First-principles data

Pd<sub>3</sub>TlH (Pm-3m), r2SCAN structure by LAK + Boltzmann transport with a constant mean free path (remark: not checked against measurements) => three-axis average of the transverse orbital MR at a field-mean free path product of 100 T nm 1.2 %, three-axis average of the transverse orbital MR at a field-mean free path product of 1000 T nm 49 %, orbital Δρ/ρ (B ∥ I, three-axis average, Bℓ = 100 T nm) 0.15 %, orbital Δρ/ρ (B ∥ I, three-axis average, Bℓ = 1000 T nm) 3.4 %
monoclinic HfO<sub>2</sub>, Si<sub>Hf</sub> center, charge -1, C1 symmetry, atom: the defect's Si, with 3 O as neighbours by r2SCAN meta-GGA => highest local vibrational mode (LVM) frequency with only this atom allowed to move 567 1/cm, ν̃_E (intermediate-stiffness axis, all other atoms fixed) 493 1/cm, single-atom vibrational frequency in the softest direction with all other atoms frozen 445 1/cm
β-ZrF<sub>4</sub> (100) surface, top Zr atom (originally bonded to 6 F) carrying 1 CO, 1.54 nm² cell by r2SCAN+rVV10 => Bader charge of the Zr atom 2.87 e, sum of the Bader charges of the ligands 0.06 e, outward displacement of the Zr atom 0.01 Å, shortest zirconium–surface bond length 2.05 Å, CN of Zr to the surface (remaining bonds, excluding ligands) 5
gaseous ZnEtCl, name: chloro(ethyl)zinc by ωB97X-D3(BJ) => distance from central Zn to ligand C 1.936 Å, d(Zn–Cl) 2.109 Å, C–Zn–Cl valence angle 180 degrees
gas-phase reaction Ru(dmbd)(CO)3 → Ru(dmbd)(CO)2 + CO, dmbd: 2,3-dimethylbutadiene by a collision-limit estimate on PBE0-D3(BJ) (remark: not checked against measurements) => maximum possible log10 k∞ at 200 °C, k∞ in s⁻¹ -1.4, maximum possible log10 k∞ at 300 °C, k∞ in s⁻¹ 2.1, maximum possible log10 k∞ at 400 °C, k∞ in s⁻¹ 4.5
gaseous SiH3(NHtBu) by PBE0-D3(BJ) => d_Si-H (central atom-ligand bond) 1.485 Å, d_Si-N (central atom-ligand bond) 1.718 Å, intrinsic atomic orbital (IAO) charge of the central Si atom 0.78 e, Bader partial charge on the Si centre 2.83 e
SiCl<sub>3</sub>N(C(CH<sub>3</sub>)(NCH<sub>3</sub>))(CH<sub>3</sub>)* → SiCl<sub>2</sub>N(C(CH<sub>3</sub>)(NCH<sub>3</sub>))(CH<sub>3</sub>)* + Cl* on the Ru/Si-terminated (110) surface of CsCl-type RuSi by rev-vdW-DF2 (remark: not checked against measurements; an adsorbed state has a lower form, perhaps behind a barrier; a lower, chelated state may have been missed) => reaction energy with each species adsorbed separately -1.33 eV
amorphous In-Zn oxide (In:Zn = 1:2), O atom (bonded to 1 In and 3 Zn at 1.99 to 2.20 Å) (the lower in coupling of 2 such), defect-free, quenched sample 1 by LAK on r2SCAN geometries (remark: such values missed their lab check; a learned potential made the glass) => ¹⁷O quadrupolar coupling constant C_Q 2.21 MHz
adsorbed SiH(CH<sub>3</sub>)<sub>3</sub> on Ru(0001) by optB88-vdW//rev-vdW-DF2 (remark: the same calculation in rev-vdW-DF2 missed its lab check) => adsorption energy, with more negative values meaning stronger binding -0.51 eV, ΔE<sub>form</sub> with CH<sub>4</sub>, SiH<sub>4</sub> and H<sub>2</sub> gases as the energy reference 0.17 eV
ZnInGaO4 (R3m), Ti on Ga's site, ordered model, charge +1, no free-carrier scattering, 1e20 defects/cm³, averaged over directions by PBEsol (partly with r2SCAN force constants) + T-matrix and Boltzmann transport (remark: the same calculation in r2SCAN missed its lab check on dopants that give free carriers; the defect's scattering is probably a little low; the real, disordered material conducts heat much less well) => lattice thermal conductivity at room temperature with a boundary scattering length of 20 nm 5.28 W m-1 K-1, lattice thermal conductivity at room temperature with a boundary scattering length of 100 nm 9.45 W m-1 K-1, lattice thermal conductivity at room temperature with a boundary scattering length of 1000 nm 16.1 W m-1 K-1
OH-covered amorphous SiO<sub>2</sub> (4.1 nm⁻²), etch step (*O)3Si(OH) + HF(g) → (*O)3SiF + H2O(g) (HF replacing OH), at a site where one Si atom starts bonded to O at 1.60, O at 1.63, O at 1.64, O at 1.64 Å, 1.45 nm² cell by transition-state theory on HSE06-D3(BJ)//r2SCAN+rVV10 (remark: r2SCAN+rVV10 missed its lab check on barriers; one patch of a glass that a learned potential made; one site of one small amorphous model; the surface is metastable, as it has a lower form) => base-10 logarithm of the forward rate per unoccupied site in s⁻¹, from the gas at 1 Torr, 25 °C -11.0, base-10 logarithm of the forward rate per unoccupied site in s⁻¹, from the gas at 1 Torr, 250 °C -5.3, base-10 logarithm of the forward rate per unoccupied site in s⁻¹, from the gas at 1 Torr, 600 °C -2.2, common logarithm of the elementary-step rate constant in s⁻¹ at 25 °C, referenced to the adsorbed state -9.1, common logarithm of the elementary-step rate constant in s⁻¹ at 250 °C, referenced to the adsorbed state 0.1, common logarithm of the elementary-step rate constant in s⁻¹ at 600 °C, referenced to the adsorbed state 5.0
amorphous InZnO_x (In/Zn = 1/3), Zn atom (bonded to 4 O; 3.58 Å from the defect) (the lower in coupling of 2 such) at interstitial H (charge -1; as H on metal; nearest metals Zn at 1.7 Å, Zn at 1.7 Å, Zn at 2.6 Å, Zn at 2.6 Å and Zn at 2.7 Å) by HSE06 on r2SCAN geometries (remark: such values missed their lab check; a learned potential made the glass; usually not the lowest form at this charge; the sign means little, as η is near 1) => ⁶⁷Zn quadrupolar coupling constant C_Q -24.2 MHz